First-principles data

With r2SCAN+rVV10, we obtain for a W atom (in F3W; bonded to 3 F, and to 3 N of the surface) of the adsorbed product of the step WF5* → WF4* + F* (earlier: WF6 dissociates at its bond to F) on clean β-Si₃N₄(0001) slab (adsorption density 0.67 nm⁻²) (remark: the surface is metastable, as it has a lower form; the product may have lower forms) a d_min(W–F) of 1.87 Å, a distance from W to its farthest bonded F neighbor of 2.47 Å, a shortest adsorbate–surface W–N distance of 1.93 Å, a distance from W to the farthest surface N atom bonded to it of 2.00 Å and a height above the topmost non-hydrogen atom of the adsorbate-free surface of 0.6 Å.